First-principles data

DFT (r2SCAN) run on BaZrAs2 (barium zirconium arsenide) (space group P6_3/mmc), -1% biaxial strain in the (10-10) plane finished: volume per atom = 26.5 A^3/atom
PET-MAD-S 1.6+D3(BJ) (machine-learned potential) run on LuHI2 (space group P6_3/mmc), +1.6% uniaxial strain along [11-20] finished: volume per atom = 25.1 A^3/atom
hybrid DFT (HSE06) run on Hf3Zr3PtSb2 (hafnium zirconium platinum antimonide) (space group P-62m) finished: computed band-gap energy = 0.00 eV
PET-OMat-S (machine-learned potential) run on intermetallic La2Ag3Al (space group Fmmm), +6.75% shear strain between [001] and [010] finished: E_strain = 8.551 meV atom⁻¹, shearing stress (τ) = 1.681 GPa
evGW@r2SCAN run on Cs4Mg2SnSi (cesium magnesium tin silicide) (space group Amm2) finished: computed band-gap energy = 1.06 eV
DFT (PBEsol) run on LiZrCoSi (space group F-43m), on the lattice of LiZrIrSi (remark: doubtful) finished: average electron effective mass = 3.37 m_e
PBEsol+DMFT run on intermetallic SrMnIn3 (space group Pm-3m), -1% uniaxial strain along [001] finished: largest paramagnetic-state d-shell local moment at long times = 3.000 Bohr magnetons, largest unscreened (instantaneous) d-shell local moment = 3.296 Bohr magnetons
DD-RSH-CAM run on Gd2CN2O2 (space group P-3m1), -0.75% biaxial strain in the (0001) plane finished: net magnetic moment μ = 2.00 μB per atom
optB88-vdW run on C2HCl5 (space group Pnma), at 1.5 GPa finished: directionally averaged hole effective mass (harmonic mean) = 2.622 m_e
r2SCAN+rVV10 run on SnGeS3 (space group P-31m) finished: density of electronic states g(E) within roughly 0.2 eV on either side of the Fermi level = 0.432 states/eV per atom, G_VRH = 16.04 GPa, Hill-averaged Young's modulus = 41.32 GPa, C11 = 88.64 GPa, C12 = 34.35 GPa, C13 = 11.74 GPa
DFT (r2SCAN) run on NbV2C (niobium vanadium carbide) (space group Cmcm) finished: heat of formation = -0.45 eV per atom
DFT (r2SCAN) run on RaSrSTe (space group R3m) finished: volume per atom = 36.9 A^3/atom